When an O-on-N antisite adjacent to a N vacancy defect (ON–VN) in Si2N2O (Cmc21, No. 36) (charge +1, spin 1/2, about C1 symmetry, nucleus: Si with 1 O at 1.61 Å and 2 N at 1.70 to 1.72 Å, with the most spin) is calculated with HSE06 hybrid DFT (remark: this charge is never the stable one), the net spin within the atom's Voronoi cell is 0.284 electrons, the s-orbital spin population in the atom's PAW sphere is 0.041 electrons, the Np↑ − Np↓ in the atom's PAW sphere is 0.093 electrons and the integrated d spin density inside the atomic PAW sphere is 0.018 electrons. When SiH2Br2 surface species on a Mo3Si(110) slab with silicon termination is calculated with detailed balance with unit sticking on rev-vdW-DF2 (remark: this method missed its lab check on binding energies; some starts fell apart, so it may be short-lived), the log10 of the thermal desorption rate constant k_des in s⁻¹ at 200 °C is -0.4, the log10 of the thermal desorption rate constant k_des in s⁻¹ at 300 °C is 2.6 and the log10 of the thermal desorption rate constant k_des in s⁻¹ at 400 °C is 4.7. When a vacuum-separated ZrO2 (100) slab containing 6 cation planes and constructed from the antipolar orthorhombic structure (space group Pbca) (indices for (a, b, c) = (10.1, 5.3, 5.1) Å, 2 HCl(ads) per 27 Å² on each side) is calculated with HSE06 on r2SCAN+rVV10 geometries (remark: not checked against measurements), the specific surface energy (mean of both faces, relative to the crystal and free HCl at 0 K) is -0.18 J/m², the E_form from bulk monoclinic P21/c and free molecular HCl at 0 K is 5.9 meV per cation, the parent bulk phase energy with the monoclinic (P21/c) bulk set to zero is 55.1 meV per cation and the E_ads per HCl on the clean slab (negative if exothermic) is -1.611 eV. When the reaction NH2(surface) + 1/2 F2(g) → F(surface) + 1/2 N2(g) + H2(g) on GaN(0001), with NH2 on three in four of the top Ga atoms and NH3 on the rest, after replacing 1.0 NH2 per nm² by F (1.05 nm² cell) is calculated with RPBE//r2SCAN+rVV10 (remark: not checked against measurements; the polar slab has an unscreened field), the average reaction energy from zero to this coverage is -3.43 eV. We ran r2SCAN+rVV10 on the reaction SH* → S* + H* (decomposition of an adsorbed fragment; the group's H moves to a surface Si atom that is two bonds from its site, and its S atom bonds to a surface Si atom that is two bonds from its site) at the two atoms of one dimer (Si-SH and Si-H) on otherwise clean Si(001)-(2×1) surface (surface supercell of 2.36 nm²) (remark: its electronic state is in doubt) and found that its ZPE contribution to the reaction energy ΔE is 0.01 eV. We ran r2SCAN meta-GGA on Ce-doped Pca21 HfO2, 6.25% of cation sites, with (010)-layered dopants occupying adjacent cation planes in sequence (σ = 0, Hf30Ce2O64 simulation cell, monodomain, direction 1 = longest axis, direction 3 = +P defined from the fluorite structure) (remark: not checked against measurements) and found that its stiffness matrix element C44 is 94 GPa, its stiffness matrix element C55 is 88 GPa and its stiffness matrix element C66 is 128 GPa. When the gas-phase dissociative ionization e⁻ + NiCl(OH) → NiCl + OH⁺ + 2 e⁻ is calculated with B2GP-PLYP-D3(BJ)//ωB97X-D3(BJ) (remark: not checked against measurements; spin-contaminated; an electronic state is unsure), the thermochemical threshold at 0 K is 17.17 eV. We ran r2SCAN-D4//PBE0-D3(BJ) on the gas-phase reaction [CaEt2]2 → 2 CaEt2 (remark: not checked against measurements) and found that its heat of dissociation at 298 K is 246.4 kJ/mol. We ran r2SCAN meta-GGA on a La substitutional on Ge (LaGe) in ordered Ge0.25Si0.75 (P-4m2, No. 115) (alloy with an ordered atomic arrangement) and found that its nearest-neighbour La–Si distance, charge state +1 is 2.85 angstrom, its off-center displacement of La (charge state +1) is 1.04 angstrom, its nearest-neighbour La–Si distance, charge state 0 is 2.93 angstrom, its off-center displacement of La (charge state 0) is 0.99 angstrom, its nearest-neighbour La–Si distance, charge state -1 is 2.84 angstrom and its off-center displacement of La (charge state -1) is 1.03 angstrom. We ran transition-state theory on optB88-vdW//r2SCAN+rVV10 on the reaction C-H* + RuO4 → C-(RuO4·H)* at a full inhibitor layer of butylphosphonic acid (bound by BuPO3H2 + OH* → PC4H10O3* + H2O; 0.7 per nm²) on methylated amorphous SiO2 with 2.8 Si-CH3/nm² and 1.4 OH/nm² (model of SiOCH) (A = 1.45 nm², P = 10 Pa) (remark: not checked against measurements; one patch of a glass that a learned potential made; the slab may have a lower form; with estimated vibrations) and found that its common logarithm of the net per-site reaction rate in s⁻¹ at 150 °C, competition from other reactions ignored is -8.3, its common logarithm of the net per-site reaction rate in s⁻¹ at 250 °C, competition from other reactions ignored is -6.8 and its common logarithm of the net per-site reaction rate in s⁻¹ at 350 °C, competition from other reactions ignored is -7.2. We ran r2SCAN+rVV10 on Hf(OtBu)4 adsorbed on bare Mo(110) (coverage 0.65 per nm², intact) (remark: this method missed its lab check) and found that its adsorption energy (negative if bound) is -3.23 eV. When the elementary step H2O* + * → OH* + H* on Ru(10-11) is calculated with rev-vdW-DF2, the dTS(O-H), breaking bond is 1.27 angstrom, the rigid-slab imaginary frequency at the first-order saddle point, given as a positive number is 1328 cm^-1, the Q_ads^TS (Bader, net) is -0.28 e and the zero-point energy correction to the forward activation energy is -0.21 eV. When W diffusion via vacancies in AlTi2N (P63/mmc, No. 194) (on the Al sublattice, in a pair with one Al vacancy) is calculated with PBEsol on r2SCAN geometries (remark: the same calculation in r2SCAN missed its lab check), the activation energy for diffusion with a frozen-in vacancy concentration is 1.03 eV. We ran DD-PBE0 on HSE06 geometries on Fe on Ga's site next to interstitial H in β-Ga2O3 (C2/m) (charge +1, spin 5/2, on the Ga site with 6 O at a mean 2.00 Å, about Cs symmetry, nucleus: Ga with 4 O at 1.83 to 1.85 Å, 3.31 Å from the atom with the most spin, mean of 2 alike) and found that its ⁶⁹Ga quadrupolar coupling constant CQ is 15.0 MHz and its net spin within the atom's Voronoi cell is 0.006 electrons. We ran ωB97X-D3(BJ) on the gas-phase reaction SiCl3(CH2CH2CH3) + Si(NH2)(OSiH3)3 → SiCl2(NH2)(CH2CH2CH3) + SiCl(OSiH3)3 (second reactant: a molecular model of an amino group on oxide; surface modeled: silicon oxynitride) and found that its reacting Si-Cl bond length in reactant 1 is 2.04 angstrom, its Mayer bond order (MBO) of the reactive Si–Cl bond in the first reactant is 1.20, its Hirshfeld stockholder charge of the first reactant's silicon atom is 0.36 e, its internuclear distance of the reacting Si–N bond in the second reactant is 1.70 angstrom, its Mayer bond order in reactant 2 of the Si–N bond involved in the reaction is 1.31 and its Hirshfeld atomic charge of Si at the reaction center in reactant 2 is 0.58 e. When the reaction HfCp(NMe2)3 → C11H22HfN3* + H* (by C-H scission; HfCp(NMe2)3 = (cyclopentadienyl)tris(dimethylamido)hafnium) at a full inhibitor layer of ethanethiol (bound by EtSH → C2H5S* + ½ H2; 6.1 per nm²), less one molecule per cell, on W(110) (clean surface) (A = 1.48 nm², P = 10 Pa) is calculated with transition-state theory on r2SCAN+rVV10 (remark: not checked against measurements; with estimated vibrations), the Arrhenius activation energy at 250 °C, relative to the adsorbed state is 0.68 eV, the log10 of the pre-exponential factor for the reaction from the adsorbed state in s⁻¹ at 250 °C is 8.2, the log10 of the rate constant from the adsorbed state in s⁻¹ at 250 °C is 1.6 and the log10 of the probability of reaction per gas-surface collision at 250 °C is -12.7. When Hf/C co-substituted B1-AlN (Hf on 4.17% of cation sites, C on 4.17% of anion sites) (relaxed lattice parameters and positions (zero stress), one Al46Hf2C2N46 SQS, no configurational averaging) is calculated with r2SCAN+rVV10, the mean net Bader charge of Al is 2.54 e, the mean net Bader charge of Hf is 2.34 e, the mean net Bader charge of N is -2.51 e and the mean net Bader charge of C is -2.93 e. We ran HSE06 (relaxed in HSE06) on STHs (O-O peroxide defect, q = +2) in a-In-Zn-O (In/Zn = 1/1) (on atoms within a few angstroms of one oxygen site at the valence band top, originally bonded to zinc at 1.90 and 1.92 Å and indium at 2.13 Å) (remark: a learned potential made the glass; not checked against measurements, and a related check on crystals missed; one site in one model; includes a lasting rearrangement of the glass) and found that its trap depth Ec − Et (2+/0) is 1.26 eV, its trap depth Ec − Et (2+/+) is 0.93 eV, its trap level Et − Ev (2+/0) is 0.75 eV and its trap level Et − Ev (2+/+) is 1.08 eV. When the vapor-phase ligand metathesis of IrF6 with AlCl3 giving IrClF5 and AlCl2F is calculated with PW6B95-D3(BJ)//ωB97X-D3(BJ) (remark: not checked against measurements; strong spin-orbit coupling is left out), the heat of reaction ΔH at 298 K is -63.6 kJ/mol. When cleavage fracture on a (10-10) plane decorated with Y_Al substitutional defects in AlN (P63mc, No. 186) (wurtzite-type, 1 Y per 4 planar primitive cells (1.62 at./nm²), electrically neutral cell, fracture through the 1.79 Å gap between atomic planes, Al and N in the outermost layer of each face) is calculated with PBEsol on rescaled r2SCAN geometries (remark: not checked against measurements), the change in work of separation per Y solute atom vs. the undoped crystal, without surface relaxation is -1.21 eV, the critical stress σc for rigid cleavage, estimated at the r²SCAN peak-stress opening is 39.5 GPa and the relative change in cohesive strength vs. the pure crystal (estimated at the r2SCAN peak-stress separation) is -6.1 %. When cation-deficient wurtzite AlN with 2.08% of cation sites vacant to compensate Zr on 6.25% of cation sites ((0001)-oriented film at +2% biaxial strain, single Al44Zr3N48 special quasirandom structure) is calculated with DFT (PBEsol) (remark: not checked against measurements), the low-frequency dielectric constant for E ⊥ c, clamped cell is 9.22 and the εzz (static, z ∥ c) at constant strain is 13.15. When the Si(NH2)(NHSiH3)3 + H3PO4 reaction leading to NH3 + Si(NHSiH3)3(OP(O)(OH)2) in an aqueous medium (pure water as a continuum only, non-dissociated solutes at 1 mol/L) is calculated with ωB97M-V/SMD//B3LYP-D4 (remark: checked against only a few measurements), the reaction free energy at 25 °C is -36.8 kJ/mol and the electronic energy change of the reaction is -54.8 kJ/mol. When an unsupported 2-cation-layer (001) slab cleaved from ferroelectric o-HfO2 (Pca21) (1 by 2 cell, polar axis c, positive face gains and negative face loses 1 O²⁻ per 52 Å² cell, face names follow the film's polarization when cut) is calculated with PBEsol on r2SCAN+rVV10 geometries (remark: not checked against measurements; the film left that phase as it relaxed, and what it became depends on the search; rough, as the bare film leaves this phase), the energy change relative to the bare film per pair of surface charges added (negative = favorable) is -0.281 eV. When a N substitutional on O (NO) in rutile GeO2 (P42/mnm, No. 136) (charge state q = 0, spin S = 1/2, defect density 1×10²⁰ cm⁻³) is calculated with PBEsol (partly with r2SCAN force constants) + T-matrix and Boltzmann transport (remark: the same calculation in r2SCAN missed its lab check; leaves out scattering by the defect's spin or reorientation), the κL (⊥ c, 300 K) is 35.9 W/(m·K) and the κph(300 K) along c is 58.3 W/(m·K). We ran LAK on r2SCAN geometries on an O atom (bonded to 3 Ga; 3.94 Å from the defect) at an O vacancy (charge +2; the missing O was bonded to 3 In and 1 Ga; nearest metals In at 2.2 Å, Ga at 2.2 Å, In at 2.4 Å, In at 2.9 Å and Zn at 3.5 Å) in amorphous InGaZnO4 (remark: such values missed their lab check; a learned potential made the glass) and found that its NQCC C_Q for ¹⁷O is 6.42 MHz. We ran transition-state theory on r2SCAN+rVV10 on the reaction Si-C + NH3 → Si-NH2 + H-C of one molecule with one Si-C bond in Si40O40N18C10H14 model of amorphous SiOCN with 11 at.% hydrogen (scission of a representative 1.84 Å bond, with 1 O and 3 C around the attacked silicon and 2 H and 2 Si around the leaving carbon, whose other bonds lie 105°, 109° and 114° from it) (remark: not checked against measurements; the glass is a bond-switching model; other bonds change too; includes the molecule's move from another atom, where it may react more easily; no tunnelling or back reaction) and found that its log10(A/s⁻¹) at 25 °C (ZPE term included in A) is 15.4, its decadic logarithm of the rate coefficient in s⁻¹ for a molecule in the site neighbouring the bond at 400 °C is -9.5, its log10(A/s⁻¹) at 400 °C (ZPE term included in A) is 14.0, its decadic logarithm of the rate coefficient in s⁻¹ for a molecule in the site neighbouring the bond at 900 °C is 0.1 and its log10(A/s⁻¹) at 900 °C (ZPE term included in A) is 13.7. When Si(CH3)3(OCH(CH2N(CH3)2)(CH3)) adsorbed on Ni(111) is calculated with detailed balance with unit sticking on optB88-vdW//rev-vdW-DF2 (remark: the same calculation in rev-vdW-DF2 missed its lab check on binding energies), the log10 of the thermal desorption rate constant k_des in s⁻¹ at 200 °C is 2.1, the log10 of the thermal desorption rate constant k_des in s⁻¹ at 300 °C is 5.1 and the log10 of the thermal desorption rate constant k_des in s⁻¹ at 400 °C is 7.1. We ran optB88-vdW//rev-vdW-DF2 on AlHCl2 on Al-terminated θ-CuAl2(001) (remark: the same calculation in rev-vdW-DF2 missed its lab check on binding energies) and found that its Gibbs free energy change on adsorption (harmonic) at 200 °C and 10 Pa is -0.48 eV, its Gibbs free energy change on adsorption (harmonic) at 300 °C and 10 Pa is -0.22 eV and its Gibbs free energy change on adsorption (harmonic) at 400 °C and 10 Pa is 0.03 eV. When the reaction AlH2(CH2CHCH2)* → AlH2* + CH2CHCH2* on Al/Ni-terminated NiAl(110) is calculated with rev-vdW-DF2 (remark: this method missed its lab check), the Ea from the adsorbed reactant is 0.57 eV and the transition-state energy relative to the gas-phase reactant is -1.55 eV. We ran B2GP-PLYP-D3(BJ)//ωB97X-D3(BJ) on the gas-phase dissociative ionization e⁻ + PMe2(OSiMe3) → PMe2 + OSiMe3⁺ (rearranged) + 2 e⁻ (remark: not checked against measurements) and found that its thermochemical threshold at 0 K is 10.21 eV. When the asymmetric 33.6° grain boundary (-2 -13 5)/(-3 -3 2) (Σ33) in fcc Ag is calculated with r2SCAN meta-GGA, the excess volume per area, ΔV/A is 0.41 angstrom and the shortest silver-silver distance is 2.62 angstrom. We ran ωB97M-V//ωB97X-D3(BJ) on gaseous Cu(OAc)2 (name: bis(acetato)copper) (remark: not checked against measurements; the double hybrid and the other functionals disagree) and found that its adiabatic EA with rearrangement of the anion is 2.46 eV and its VDE of the rearranged anion is 4.04 eV.